Simulation summary

amorphous Ge14Sb6Te80 by r2SCAN with HSE06's shift (remark: a learned potential made the glass) → refractive index n at λ = 1550 nm 4.794
a-As17Se53Te30 by r2SCAN with HSE06's shift (remark: a learned potential made the glass) → refractive index n at λ = 1550 nm 3.522
a-Sb31Ge17Te52 by r2SCAN with HSE06's shift (remark: a learned potential made the glass) → refractive index n at λ = 1550 nm 5.291
a-As36Se64 by r2SCAN with HSE06's shift (remark: a learned potential made the glass) → refractive index n at λ = 1550 nm 2.802
a-Ge32Te68 by r2SCAN with HSE06's shift (remark: a learned potential made the glass) → refractive index n at λ = 1550 nm 4.735
a-Ge33Se61Te6 by r2SCAN with HSE06's shift (remark: a learned potential made the glass) → refractive index n at λ = 1550 nm 2.573
amorphous Sb27Ge8Se57Te8 by r2SCAN with HSE06's shift (remark: a learned potential made the glass) → refractive index n at λ = 1550 nm 3.137
a-Ge23Si5Te62Se10 by r2SCAN with HSE06's shift (remark: a learned potential made the glass) → refractive index n at λ = 1550 nm 3.869
a-Ge31Sb23Se25Te21 by r2SCAN with HSE06's shift (remark: a learned potential made the glass) → refractive index n at λ = 1550 nm 4.731
amorphous As37Te35Se28 by r2SCAN with HSE06's shift (remark: a learned potential made the glass) → refractive index n at λ = 1550 nm 3.640
a-Sb40Se33Te27 by r2SCAN with HSE06's shift (remark: a learned potential made the glass) → refractive index n at λ = 1550 nm 3.976
a-Sb25Ge19Se56 by r2SCAN with HSE06's shift (remark: a learned potential made the glass) → refractive index n at λ = 1550 nm 3.247